* Th9Li18As16Se2 (C2/m, monoclinic), intermediate pair configuration: r2SCAN minimum distance between the two selenium atoms 6.068 Å
* Tl2K4Rb2SeCl7 (C2/m, monoclinic), short dopant–dopant distance: HSE06 minimum distance between the two selenium atoms 3.860 Å
* Hg2Zn6SeS7 (P1), middle pair: HSE06 minimum distance between the two selenium atoms 5.490 Å